First-principles data

At the harmonic transition-state theory on RPBE//rev-vdW-DF2 level, bond scission in SiClF₂* yielding SiClF* + F* on Si-terminated HfSi(210) (axes chosen so that b < c < a) shows a log10(kf/s⁻¹) at 200 °C of 10.1, a log10(kf/s⁻¹) at 300 °C of 10.6, a log10(kf/s⁻¹) at 400 °C of 11.0 and a log10 of the site-normalized backward rate constant in s⁻¹ at unit coverages, 300 °C of 8.9.